Calculated properties

We ran DFT-PBE on Na2S(010) (Pnma, #62) (8.6-Å-thick slab) and found that its average nearest-neighbour interatomic distance is 2.709 angstrom, its film thickness (nucleus to nucleus) is 7.134 angstrom and its shortest interatomic distance is 2.676 angstrom.

We ran DFT (LDA) on a thin film exposing the (100) face of ThPd2Si2 (thickness ~10 Å, Mn replacing the outermost Pd atoms) and found that its density of states N(E) averaged over approximately EF ± 0.2 eV is 0.803 states/eV per atom, its spin polarisation near the Fermi level is -23.13 % and its largest single-site spin moment (m_max) is 2.535 Bohr magnetons.